Simulation summary

* wurtzite aluminum nitride, (H_{i}–Mg_{Al}) defect complex, M_tot = 1 μ_B at q = -1, M_tot = 0 μ_B at q = -2: HSE (remark: one charge is never the lowest (negative U); the pair isn't bound at some charges; such values missed their lab check) full width at half maximum of the emission band at 0 K for electron capture at charge -1 0.80 eV, emission FWHM at 0 K for hole capture in charge state -2 0.64 eV
* zincblende zinc sulfide (F-43m), Ge_{Zn} defect, M_tot = 0 μ_B at q = +2, M_tot = 1 μ_B at q = +1: r²SCAN (remark: such values missed their lab check) full width at half maximum of the emission band at 0 K for electron capture at charge +2 0.37 eV
* low quartz (silica), (H_{i}–V_{Si}) defect complex, spin state with total moment 1 μB for defect charge -2 and 0 μB for defect charge -3, metastable form of the defect at charge -2: HSE (remark: one charge is never the lowest (negative U); an unsure charge correction; such values missed their lab check) full width at half maximum of the emission band at 0 K for electron capture at charge -2 0.68 eV, emission FWHM at 0 K for hole capture in charge state -3 0.57 eV
* HfZrO4 (HZO) (Pc), (V_{Zr}–V_{O}) defect complex, O site, 2 Hf + 1 Zr neighbours at a mean 2.11 Å, net moment 1 μB at charge +1 and 0 μB at charge 0, metastable form at charge 0: HISS (remark: such values missed their lab check) full width at half maximum of the emission band at 0 K for electron capture at charge +1 0.64 eV
* zinc-blende GaP (F-43m), Ag on Ga's site, net spin 1 μB at charge -1 and 0 μB at charge -2: HISS (remark: such values missed their lab check) full width at half maximum of the emission band at 0 K for electron capture at charge -1 0.15 eV, emission FWHM at 0 K for hole capture in charge state -2 0.14 eV
* 4H-silicon carbide, (V_{Si}–C_{Si}) defect complex, hexagonal and quasi-cubic Si sites, net spin 2 μB at charge 0 and 3 μB at charge -1, metastable configuration at charge 0: HISS (remark: may be a broken-symmetry spin state; the spin is unsure; such values missed their lab check) full width at half maximum of the emission band at 0 K for electron capture at charge 0 0.33 eV, emission FWHM at 0 K for hole capture in charge state -1 0.34 eV
* hexagonal gallium nitride, (Fe_{Ga}–B_{Ga}) defect complex, M_tot = 5 μ_B at q = 0, M_tot = 4 μ_B at q = -1: r²SCAN (remark: such values missed their lab check) emission FWHM at 0 K for hole capture in charge state -1 0.42 eV
* C-type yttrium oxide, H_{i} defect, spin state with total moment 1 μB for defect charge 0 and 0 μB for defect charge -1, metastable form of the defect at charge 0: HISS (remark: one charge is never the lowest (negative U); the host also self-traps holes; such values missed their lab check) emission FWHM at 0 K for hole capture in charge state -1 0.54 eV
* β-silicon nitride, (V_{N}–Ti_{Si}) defect complex, N site in a shell of 3 Si, mean radius 1.74 Å, charge states -1 and -2 with net moments of 0 μB and 1 μB respectively, the -1 state being metastable: DD-r2SCAN (remark: such values missed their lab check) full width at half maximum of the emission band at 0 K for electron capture at charge -1 0.54 eV, emission FWHM at 0 K for hole capture in charge state -2 0.55 eV
* cubic scandium oxide (Ia-3), H_{i} defect, M_tot = 1 μ_B at q = 0, M_tot = 0 μ_B at q = -1: HISS (remark: one charge is never the lowest (negative U); such values missed their lab check) full width at half maximum of the emission band at 0 K for electron capture at charge 0 0.72 eV, emission FWHM at 0 K for hole capture in charge state -1 0.66 eV
* HfSiO4 (hafnium silicate) (I4_1/amd), Bi_{Hf} defect, M_tot = 1 μ_B at q = 0, M_tot = 0 μ_B at q = -1: r²SCAN (remark: such values missed their lab check) full width at half maximum of the emission band at 0 K for electron capture at charge 0 0.58 eV
* diamond cubic silicon, (Se_{Si}–Ge_{Si}) defect complex, M_tot = 0 μ_B at q = +2, M_tot = 1 μ_B at q = +1: HISS (remark: such values missed their lab check) full width at half maximum of the emission band at 0 K for electron capture at charge +2 0.06 eV, emission FWHM at 0 K for hole capture in charge state +1 0.07 eV
* β-gallium oxide (C2/m), (V_{O}–Sn_{Ga}) defect complex, 4 O around the Ga site (mean 1.84 Å) and 3 Ga around the O site (mean 1.91 Å), M = 1 μ_B for charge +2, 0 μ_B for charge +1, charge +2 in its metastable form: HSE (remark: one charge is never the lowest (negative U); the pair isn't bound at some charges; such values missed their lab check) full width at half maximum of the emission band at 0 K for electron capture at charge +2 0.48 eV
* α-alumina, Li_{Al} defect, M_tot = 1 μ_B at q = +1, M_tot = 0 μ_B at q = 0: HISS (remark: such values missed their lab check) full width at half maximum of the emission band at 0 K for electron capture at charge +1 0.84 eV
* sphalerite-type cadmium telluride, Ge_{Cd} defect, M_tot = 0 μ_B at q = +2, M_tot = 1 μ_B at q = +1: HSE (remark: such values missed their lab check) full width at half maximum of the emission band at 0 K for electron capture at charge +2 0.18 eV
* MgO (magnesium oxide) (Fm-3m), Os_{Mg} defect, M_tot = 1 μ_B at q = +1, M_tot = 0 μ_B at q = 0: HSE (remark: such values missed their lab check) full width at half maximum of the emission band at 0 K for electron capture at charge +1 0.74 eV
* zircon (ZrSiO4), V_{Zr} defect, M_tot = 1 μ_B at q = +1, M_tot = 0 μ_B at q = 0: DD-r2SCAN (remark: such values missed their lab check) full width at half maximum of the emission band at 0 K for electron capture at charge +1 0.69 eV
* monoclinic ZrO2 (P21/c), Pb on Zr's site, net spin 1 μB at charge -1 and 0 μB at charge -2: HSE (remark: one charge is never the lowest (negative U); the host also self-traps holes; such values missed their lab check) emission FWHM at 0 K for hole capture in charge state -2 0.54 eV
* zinc-blende ZnSe (F-43m), Pb on Zn's site, net spin 1 μB at charge +1 and 0 μB at charge 0: DD-r2SCAN (remark: such values missed their lab check) full width at half maximum of the emission band at 0 K for electron capture at charge +1 0.21 eV, emission FWHM at 0 K for hole capture in charge state 0 0.18 eV
* C (Fd-3m), B on C's site next to a vacancy of C, net spin 2 μB at charge -1 and 1 μB at charge -2: DD-r2SCAN (remark: the pair isn't bound at some charges; such values missed their lab check) full width at half maximum of the emission band at 0 K for electron capture at charge -1 0.24 eV, emission FWHM at 0 K for hole capture in charge state -2 0.27 eV
* rhombohedral lanthanum aluminate (R-3c), Co_{Al} defect, spin state with total moment 2 μB for defect charge 0 and 3 μB for defect charge -1, metastable form of the defect at charge 0: DD-r2SCAN (remark: a lower electronic state was found; such values missed their lab check) full width at half maximum of the emission band at 0 K for electron capture at charge 0 0.65 eV, emission FWHM at 0 K for hole capture in charge state -1 0.59 eV
* zincblende gallium arsenide (F-43m), Fe_{Ga} defect, M_tot = 5 μ_B at q = 0, M_tot = 4 μ_B at q = -1: HISS (remark: such values missed their lab check) full width at half maximum of the emission band at 0 K for electron capture at charge 0 0.11 eV
* α-germanium, (C_{Ge}–Bi_{Ge}) defect complex, M_tot = 1 μ_B at q = 0, M_tot = 0 μ_B at q = -1: HISS (remark: such values missed their lab check) emission FWHM at 0 K for hole capture in charge state -1 0.14 eV
* BN (boron nitride) (F-43m), Ni_{B} defect, M_tot = 2 μ_B at q = +1, M_tot = 3 μ_B at q = 0: r²SCAN (remark: such values missed their lab check) full width at half maximum of the emission band at 0 K for electron capture at charge +1 0.47 eV